Within r2SCAN+rVV10, the 119Sn Mössbauer spectrum of PdSnS3 (space group C2/m) is found to have a Sn IS vs. CaSnO3 or SnO2 of 1.44 mm/s, a ΔE_Q(Sn) of 0.10 mm/s, an electric field gradient V_zz at Sn of -1.08 ×10²¹ V/m² and an asymmetry parameter of the electric field gradient at Sn of 0.95.
Within r2SCAN+U, Cs2KCoF6 (cesium potassium cobalt fluoride) (space group Immm) is found to have a Bader volume averaged over Cs sites of 33.4 Å³, a Bader volume averaged over K sites of 17.9 Å³, a Bader volume averaged over Co sites of 7.2 Å³ and a Bader volume averaged over F sites of 15.1 Å³.
Ag3PuCl8 (silver plutonium chloride) (space group C2/m) was studied in r2SCAN+rVV10, where its N(E_F) with SOC equals 0.55 per eV per atom.
Within r2SCAN+rVV10, Cs1 Si1 Te3 (space group Cc) is found to have an average net Bader charge per Cs atom of 0.78 e, an average net Bader charge per Si atom of 0.88 e and an average net Bader charge per Te atom of -0.56 e.
the Y-Sc compound Y8Sc (space group I4/mmm) was studied in r²SCAN, where its atomic volume equals 32.8 Å³ per atom.
Within r²SCAN, Sc3IrO7 (scandium iridium oxide) (space group C222_1) is found to have a largest local spin moment inside an integration sphere of 0.82 μB.
cesium tetradecahydrononaborate (space group P-1) was studied in r²SCAN, where its electric field gradient V_zz at Cs equals 2.80 ×10²¹ V/m², its asymmetry parameter of the electric field gradient at Cs equals 0.25, its magnitude of the Cs quadrupole coupling constant equals 0.232 MHz and its highest ν_NQR(Cs) equals 0.049 MHz.
Within r²SCAN, BaPtP (space group P-6m2) is found to have an abs. cross section per particle volume (small sphere in water, 400–700 nm) of 32 μm²/μm³ and an abs. cross section per particle volume (small sphere in water, 700–1350 nm) of 5.4 μm²/μm³.
Within HSE, NaCu2PdCl6 (space group R-3) is found to have a calculated band gap E_g of 0.00 eV.
monazite-type CaSeO4 (space group P21/c) was studied in r²SCAN, where its 44 component of the elastic stiffness tensor in Voigt notation equals 36.8 GPa, its 55 component of the elastic stiffness tensor in Voigt notation equals 30.8 GPa, its 66 component of the elastic stiffness tensor in Voigt notation equals 29.7 GPa, its 15 component of the elastic stiffness tensor in Voigt notation equals 4.3 GPa, its 25 component of the elastic stiffness tensor in Voigt notation equals -4.5 GPa and its 35 component of the elastic stiffness tensor in Voigt notation equals -8.8 GPa.
SrAg2CrF8 (strontium silver chromium fluoride) (space group P2/m) was studied in r2SCAN+U, where its closest Cr–F contact distance equals 1.91 angstrom, its closest Ag–F contact distance equals 2.25 angstrom and its closest Sr–F contact distance equals 2.43 angstrom.
Within HSE, Rb3Ho2YS6 (rubidium holmium yttrium sulfide) (space group C2/m) (remark: 4f levels left out) is found to have a calculated smallest direct gap of 3.64 eV.
Within r2SCAN+U, LiCu2MnCl6 (lithium copper manganese chloride) (space group C2/c) is found to have a Bader volume averaged over Li sites of 3.7 Å³, a Bader volume averaged over Cu sites of 13.8 Å³, a Bader volume averaged over Mn sites of 11.4 Å³ and a Bader volume averaged over Cl sites of 28.0 Å³.
As2 Ra1 Si1 (space group I-42d) was studied in r2SCAN+rVV10, where its 3p-projected electron count per Si site in the occupied bands equals 2.5, its 4s-projected electron count per As site in the occupied bands equals 1.7, its band center ε_4s − E_VBM of occupied As states equals -10.68 eV, its 4p-projected electron count per As site in the occupied bands equals 4.1 and its band center ε_4p − E_VBM of occupied As states equals -2.61 eV.
Within r2SCAN+rVV10, Eu2 I3 Sb1 Sr1 (space group P4/mmm) is found to have a DOS(E_F) of 0.013 per eV per atom.
Within r2SCAN+rVV10, SnAs4S7 (space group P21/m) is found to have a CBM effective mass of 0.32 mₑ.
Within r2SCAN+U, Ca6MnO8 (calcium manganese oxide) (space group Fm-3m) is found to have a Curie–Weiss temperature of -4.3 K.
Hf2MnB2 (hafnium manganese boride) (space group P4/mbm) was studied in r²SCAN, where its L* equals 76, its CIELAB red-green coordinate a* equals -1, its colour coordinate b* equals -4 and its C* equals 4.
BiCoSe2 (bismuth cobalt selenide) (space group R-3m) was studied in r²SCAN, where its maximum ρλ over the transport axes equals 229 ×10⁻¹⁶ Ω m².
Within r²SCAN, the Zr-Co-Au-Al compound Zr3Co2AuAl3 (space group P-62m) is found to have a DOS(E_F) of 0.21 per eV per atom.
LaYAgIn (space group F-43m) was studied in r²SCAN, where its reflectance at 450 nm equals 54 %, its reflectance at 550 nm equals 49 %, its reflectance at 633 nm equals 49 % and its reflectance at 650 nm equals 49 %.
Within r2SCAN+U, F5 Li3 Ni3 O3 (space group Cm) is found to have an energy above hull (E_hull) of 97 meV atom⁻¹ and a mass density of 4.04 g/cm3.
MnTaSe4 (manganese tantalum selenide) (space group P2/m) was studied in r2SCAN+rVV10, where its 3d-projected electron count per Mn site in the occupied bands equals 5.3, its Mn 3d-band center vs. E_F (occupied states) equals -3.61 eV, its 5d-projected electron count per Ta site in the occupied bands equals 3.6, its 4p-projected electron count per Se site in the occupied bands equals 4.5 and its Se 4p-band center vs. E_F (occupied states) equals -3.30 eV.
Within r²SCAN, the Zr-Mn-Rh compound Zr3MnRh2 (space group P4/mmm) is found to have a plasma energy of 4.07 eV, an RMS Fermi velocity of 3.98 ×10⁵ m/s, a ρλ of 12.6 ×10⁻¹⁶ Ω m², a plasma frequency along the direction where it is lowest of 1.62 eV, a maximum Drude plasma frequency of 4.85 eV and a product of resistivity and electron mean free path along the most favourable axis of 9.07 ×10⁻¹⁶ Ω m².